According to rev-vdW-DF2, monoclinic ordered Zr0.5Hf0.5SeTe (space group P2/m, monoclinic) (-1.5% [100] uniaxial strain) has a volume of 28.1 Å³ per atom.